Computed values

The reaction C12H28NSi* → CH3* + C11H25NSi* at a full inhibitor layer of (dimethylamino)dimethyl(octyl)silane (bound by SiMe2(nOct)(NMe2) → SiC12H28N* + ½ H2; 1.1 per nm²) on TiN(100) (clean surface) (cell footprint 1.78 nm²) was studied in RPBE//r²SCAN+rVV10 (remark: r2SCAN+rVV10 missed its lab check on layers' densities and losses; a higher saddle may lie on the way; the saddle may be that of another motion), where its activation barrier equals 2.26 eV.